Zr on Hf's site next to interstitial O in monoclinic HfO2 (P21/c) (charge 0, at a 3-fold site of O, C1 symmetry, local vibrational mode: the only one, mainly a stretch of O-O) was studied in PBEsol at r²SCAN's lattice (remark: its lab check passed, but had no case like this), where its ν_harm equals 916 1/cm.
Be on Ga's site next to O on N's site in wurtzite GaN (P63mc) (charge 0, C3v symmetry, local vibrational mode: the 4th highest of 4, shared by the defect's Be and O, in a phonon gap) was studied in r2SCAN meta-GGA (remark: its lab check passed, but had no case like this), where its ν_harm equals 441 1/cm and its harmonic wavenumber after ¹⁶O → ¹⁸O isotopic substitution of the defect's oxygen equals 436 1/cm.